{"formula": "Cs2CdGeTe4", "sg": "I-42m", "xc": "DFT-r2SCAN", "volume [Å³/atom]": 39.5}